Calculated properties

harmonic transition-state theory on rev-vdW-DF2 run on splitting of surface-bound N2H4 into 2 surface-bound NH2 fragments on iridium(211) with a pre-existing fluorine coverage of 12.8 atoms per nm², 1.09 nm² surface supercell (remark: this method missed its lab check on clean surfaces' barriers; the layer rearranges into a higher form than its reference, and a lower one may exist) finished: log10 of the forward rate constant in s⁻¹ (200 °C) = -0.5, log10 of the forward rate constant in s⁻¹ (300 °C) = 2.0, log10 of the forward rate constant in s⁻¹ (400 °C) = 3.8, log10 of the backward rate constant in s⁻¹ (300 °C, per site at unit coverages) = 1.5
HSE06 ΔSCF on r²SCAN geometries run on amorphous InZnO_x (In/Zn = 1/1), O atom (neighbours Zn at 1.92 Å (which has 3 O), In at 2.21 Å (6 O), In at 2.22 Å (5 O), In at 2.48 Å (4 O); 2.47 Å from the defect) at an O vacancy holding one H (charge +1; as H on metal; the missing O was bonded to 1 In and 2 Zn; nearest metals Zn at 1.8 Å, In at 2.1 Å, Zn at 2.4 Å, Zn at 3.4 Å and Zn at 3.5 Å) (remark: not checked against measurements; a learned potential made the glass; the structure isn't a minimum in HSE06; without the cell's charged background, about 0.2 eV higher per unit of positive charge) finished: core-level O 1s binding-energy shift (relative to its element's mean in the defect-free film) = 0.14 eV
PBEsol ΔSCF on r²SCAN geometries run on TiN(001)/a-ZrO2/TiN(001) MIM structure with 5.2 added oxygen atoms per nm², N atom (bonded to 6 Ti at 2.12 to 2.27 Å; 2.9 Å from the defect's centre; 2.2 Å into the electrode from the electrode's outer plane) at O on N's site (in the electrode's outer plane) in a stack (remark: atoms' shifts narrowly missed their lab check; one small model of the interface) finished: core-level N 1s binding energy (from the Fermi level, calibrated to one measured line) = 397.19 eV, core-level N 1s binding-energy shift (relative to the mean line inside the electrode without the defect) = -0.30 eV, initial-state part of the N 1s shift (relative to the mean line inside the electrode without the defect) = -0.25 eV, final-state (screening) part of the N 1s shift (relative to the mean line inside the electrode without the defect) = -0.05 eV
r²SCAN+rVV10 run on rhombohedral MoS2, lithium-on-molybdenum substitution (Li_Mo) (remark: this charge state isn't settled) finished: Bader charge of the Li atom (defect charge -1) = 0.88 e, Bader charge of the Li atom (defect charge -2) = 0.88 e
PBE0-D3(BJ)/SMD//B3LYP-D4 run on Sn–O bond cleavage in Sn(OH)-OSnOH (a cluster model of SnO) by OH⁻ in aqueous solution, microsolvated by 3 additional H2O, c(etchant) = 1 mol/L, bond hydrolysis (remark: this method missed its lab check; includes the metal's uptake of water; the metal may hold too few waters; forms with a further bridge, which can be much lower, were left out) finished: Gibbs energy of the reactant complex relative to the separated reactants (25 °C) = -92.3 kJ/mol, Gibbs energy of the product complex relative to the separated reactants (25 °C) = -76.1 kJ/mol
PBEsol on HSE06 geometries run on 4H-SiC (P63mc), B on Si's site next to Mg on Si's site, 4H polytype, charge +1, spin 1, on the quasi-cubic site of Si and the quasi-cubic site of Si, about C1 symmetry, nucleus: Si with 4 C at 1.87 to 1.90 Å, 1.87 Å from the atom with the most spin (remark: the isotropic part lacks core polarization) finished: isotropic ²⁹Si hyperfine coupling a = 6.66 MHz, axial ²⁹Si hyperfine coupling b (A∥ = a + 2b) = -0.59 MHz
HISS run on V_O–H pair near the SiO2/GaN heterointerface on the polar faces, GaN(0001)/a-SiO2, Ga face, interface 1, distance 5.8 Å into a-SiO2 (remark: one site in one model; a metastable level in HSE06; the same calculation in HSE06 missed its lab check) finished: transition level above valence band of GaN (+1/0) = 3.76 eV, transition level above valence band of GaN (0/-1) = 3.02 eV
ωB97M-V/SMD//B3LYP-D4 run on the aqueous cleavage of the Ge-O bond of Ge(OH)-OGeOH (a cluster model of GeO) by H2O2 (keeping its O-O bond), 3 further explicit waters, etchant at 1 mol/L, associative path (remark: this method missed its lab check) finished: gas-phase electronic part of the Gibbs energy barrier at 25 °C = 79.9 kJ/mol, continuum solvation part of the Gibbs energy barrier at 25 °C = -27.3 kJ/mol, zero-point part of the Gibbs energy barrier at 25 °C = -18.0 kJ/mol, thermal enthalpy part of the Gibbs energy barrier at 25 °C = -2.9 kJ/mol, entropic (-TΔS) part of the Gibbs energy barrier at 25 °C = 5.0 kJ/mol
r2SCAN meta-GGA run on amorphous InZnO_x (In/Zn = 1/2), O atom (bonded to 2 In and 2 Zn; to 2 In and 1 Zn without the defect; 3.84 Å from the defect) at interstitial H (charge -1; as a hydroxyl; nearest metals Zn at 2.3 Å, Zn at 2.4 Å, In at 2.8 Å, Zn at 3.0 Å and In at 3.0 Å) (remark: not checked against measurements; a learned potential made the glass; it may ionize in a larger cell; metals trap two of the electrons, and in HSE06 such forms are almost never as stable as charge +1; without the cell's charged background, about 0.2 eV higher per unit of positive charge; with the core hole its sign may differ) finished: initial-state O 1s binding-energy shift (relative to its element's mean in the defect-free film) = 0.14 eV, initial-state O 1s binding-energy shift (relative to the same atom without the defect) = 0.66 eV
HSE06 hybrid DFT run on interstitial H in amorphous In2O3 (in cells of 150 atoms) (remark: a learned potential made the glass; not checked against measurements; in r2SCAN it would probably ionise first at most sites; a larger cell would probably lower r2SCAN's barrier at most sites) finished: standard deviation over sites of the lowest single-hop barrier (charge -1, H moves among the metals) = 0.33 eV
r2SCAN meta-GGA run on O2Si (P4_12_12), low cristobalite, (010)[100] shear, all other stress components relaxed finished: lowest phonon frequency (of the zone-centre optical modes, negative if imaginary, at 35% shear strain) = 3.27 THz, lowest phonon frequency (of the zone-centre optical modes, negative if imaginary, at 49% shear strain) = 2.84 THz, lowest phonon frequency (of the zone-centre optical modes, negative if imaginary, at 52.5% shear strain) = 2.38 THz
r²SCAN+rVV10 run on polar orthorhombic (Pca21) HfO2 with uncompensated vacancies on 3.12% of the O sites, (111) film at +2% biaxial strain, Hf32O62 cell, uniform polarization reversal with oxygen crossing the cation planes, through Pbcm (remark: this method missed its lab check; real films switch at far lower fields) finished: intrinsic coercive field from the path's steepest slope (forward) = 17.2 MV/cm, intrinsic coercive field from the path's steepest slope (backward) = 17.2 MV/cm
HSE06 on r²SCAN geometries run on additional yttrium atom in an amorphous SiOCN matrix containing 11% hydrogen, averaged over the lowest-energy site in each cell (remark: not checked against measurements; the glass is a bond-switching model; charge or spin leaves the guest in some cells) finished: transition level above valence band (+1/0) = 4.06 eV
transition-state theory with Eckart tunneling on CCSD(T)//ωB97X-D3(BJ) run on protonolysis reaction VOCl3(g) + CH3OH(g) → VO(CH3O)Cl2(g) + HCl(g) (remark: the same calculation in ωB97M-V missed its lab check on rates; its basis overbinds saddles with such heavy atoms, so the barrier is probably too low) finished: log10 of the rate constant in cm³ molecule⁻¹ s⁻¹ (100 °C, high-pressure limit) = -19.5, log10 of the rate constant in cm³ molecule⁻¹ s⁻¹ (200 °C, high-pressure limit) = -18.3, log10 of the rate constant in cm³ molecule⁻¹ s⁻¹ (300 °C, high-pressure limit) = -17.6, log10 of the rate constant in cm³ molecule⁻¹ s⁻¹ (400 °C, high-pressure limit) = -17.0
harmonic transition-state theory on rev-vdW-DF2 run on reaction Rh(EtCp)(chd)* → Rh(chd)* + (EtCp)* on Rh(111) precovered with 1.3 (EtCp) per nm², 1.57 nm² cell, chd: 1,3-cyclohexadiene (remark: this method missed its lab check on clean surfaces' barriers; the path may rise further; only an estimate, as no saddle converged; may be too fast, as any rise to the separated fragments isn't counted) finished: log10 of the forward rate constant in s⁻¹ (200 °C) = 7.4, log10 of the forward rate constant in s⁻¹ (300 °C) = 8.2, log10 of the forward rate constant in s⁻¹ (400 °C) = 8.8
transition-state theory with Eckart tunneling on ωB97M-V//ωB97X-D3(BJ) run on gas-phase ligand exchange NiCl2 + Si(CH3)3(N(CH3)2) → Ni(N(CH3)2)Cl + SiCl(CH3)3 (remark: not checked against measurements; the pair may be trapped as a complex) finished: log10 of the reaction probability per collision (100 °C, high-pressure limit) = -9.9, log10 of the reaction probability per collision (200 °C, high-pressure limit) = -9.1, log10 of the reaction probability per collision (300 °C, high-pressure limit) = -8.5, log10 of the reaction probability per collision (400 °C, high-pressure limit) = -8.0
LAK on r²SCAN geometries run on non-crystalline In–Ga–Zn oxide with [In]:[Ga]:[Zn] = 1:3:2, O atom (bonded to 1 In, 2 Ga and 1 Zn; 3.99 Å from the defect) at interstitial H (charge +1; as a hydroxyl; nearest metals Zn at 2.2 Å, Zn at 2.4 Å, In at 2.6 Å, Zn at 2.6 Å and Ga at 2.9 Å) (remark: such values missed their lab check; a learned potential made the glass; the sign means little, as η is near 1) finished: quadrupole coupling C_Q of ¹⁷O = -2.01 MHz
HSE06 ΔSCF on r²SCAN+rVV10 geometries run on hydroxylated wurtzite ZnO(0001), with 5.6 bridging OH per nm², Sn atom (in I3Sn; bonded to 3 I, and to 2 O of the surface) of the adsorbed product of the step O-H* + SnI4 → O-SnI3* + HI, coverage 0.92 per nm² (remark: its lab check passed, but had no case like this; the slab has an unscreened polarization field; the slab's own field lowers the top's lines by roughly 0.2 eV against the substrate's; its calibration, in a metal, may not carry over; the product may have lower forms; less sure, as electrons probably drifted into a level that the hole pulls down) finished: core-level Sn 3d5/2 binding energy (from the vacuum level of the adsorbate-free surface, calibrated to one measured line) = 490.57 eV
PBE0-D3(BJ)//ωB97X-D3(BJ) run on the gas-phase silylation Co(EtCp)2 + SiH4 → Co(EtCp)(SiH3) + EtCpH, EtCpH: 1-ethylcyclopentadiene (remark: not checked against measurements) finished: reaction enthalpy at 298 K = 127.0 kJ/mol
r²SCAN+rVV10//rev-vdW-DF2 run on CH2 adsorbed on silicon-terminated PtSi(011) (lattice axes b < a < c) with a precoverage of 15.8 Si per nm², 1.58 nm² surface supercell (remark: the same calculation in rev-vdW-DF2 missed its lab check on clean surfaces; an adsorbed state may be short-lived; the search may have missed a lower arrangement of the layer) finished: change in adsorption energy from the clean surface (positive if weaker) = -0.63 eV
HISS run on C on Si's site near the interface of SiO2 on 4H-SiC(1-100), 0.3 Å into the 4H-SiC from interface 2, at a site bonded to 3 C + 1 O, Fermi level at the VBM of 4H-SiC, against graphite and Si (remark: one site in one model; includes a wider rearrangement of the stack; not checked against measurements) finished: formation energy (charge +2) = 3.83 eV
HSE06 on r²SCAN+rVV10 geometries run on P21/c monoclinic ZrO2 with cation-site Sc (6.25%) and anion-site H (3.12%), zero pressure, one Zr30Sc2O62H2 SQS (remark: not checked against measurements) finished: calculated band gap (counting any defect levels) = 5.33 eV
r²SCAN+rVV10 run on Si(100)-(2×1), with one NH2 and one H on each dimer, and every NH2 on the same side of the row, reaction N-H* + SiH2(NEt2)2 → N-SiH2(NEt2)* + HNEt2 (first ligand exchange), 1.18 nm² cell (remark: crowded by its periodic images) finished: H-N distance at the transition state (a bond that the reaction forms) = 1.10 Å, Si-N distance at the transition state (a bond that the reaction forms) = 2.72 Å, N-H distance at the transition state (a bond that the reaction breaks) = 1.59 Å, Si-N distance at the transition state (a bond that the reaction breaks) = 1.96 Å
ωB97X-D3(BJ) run on gaseous Cr(CO)4(SMe2)⁺, doublet, cation of: tetracarbonyl(dimethyl sulfide)chromium (remark: a ground state's spin is unsure) finished: highest Hirshfeld spin population on one carbonyl ligand = 0.06, Hirshfeld spin population on the dimethyl sulfide ligand = 0.03